crystal, symmetry, theory, computed smallest direct gap [eV]
Sr4IBr7, Cm, r2SCAN, 4.671
RbOH, P21/m, GW (G0W0 from PBEsol), 5.790